PET-OMAD-S (machine-learned potential) gives Ag$_2$HfMoO$_6$ (R$\bar{3}$, No. 148) a lowest zone-center optical phonon frequency (negative if imaginary) of 45.90 cm-1. DFT (LDA) gives CoP6Te2 (P-62m) a formation energy of 0.32 eV atom⁻¹. DFT (LDA) predicts that Ba$_4$HfZr$_3$O$_{12}$ (Im$\bar{3}$m, No. 229) (ε$_{biax}$ = +2% in the (001) plane, all other strains zero) has a CBM effective mass of 0.48 m_e. MACE-MPA-0 (machine-learned potential) predicts that ordered Sc$_{0.5}$In$_{0.5}$N (R$\bar{3}$m, No. 166) ((0001) biaxial strain, ε = +1%) has an average volume per atom of 12.5 Å³/atom.